{"formula": "SnCd2O4", "sg": "C2/m", "xc": "OFR2", "calculated direct band gap [eV]": 0.710}
{"formula": "TiZnN2", "sg": "P3m1", "xc": "hybrid DFT (HSE06)", "calculated band gap [eV]": 2.15}
{"formula": "Al2Cu3RhHf2", "sg": "P3m1", "xc": "DFT (r2SCAN)", "unit cell dimension a [angstrom]": 4.185, "c [angstrom]": 8.114, "crystal density [g/cc]": 9.504, "mean nearest-neighbour distance [angstrom]": 2.564}
{"formula": "GaCu6Pt", "sg": "P-6m2", "xc": "WC", "remark": "doubtful", "density of states within about 0.2 eV of the Fermi energy [states/eV per atom]": 0.326}
{"formula": "HfFe4Al8", "sg": "I4/mmm", "xc": "DFT (LDA)", "calculated band gap [eV]": 0.00}
{"formula": "Nb2Ta4C3", "sg": "P3m1", "xc": "DFT-PBEsol", "remark": "without LO-TO splitting", "highest phonon wavenumber at q = 0 (without LO–TO splitting) [cm^-1]": 661}
{"formula": "ZnCdAs8", "sg": "P-1", "xc": "hybrid DFT (HSE06)", "density of states within about 0.2 eV of the Fermi energy [states/eV per atom]": 0.022}
{"formula": "AlIr3", "sg": "I4/mcm", "case": "at 15 GPa", "xc": "MS-PBEl", "density of states within about 0.2 eV of the Fermi energy [states/eV per atom]": 0.689}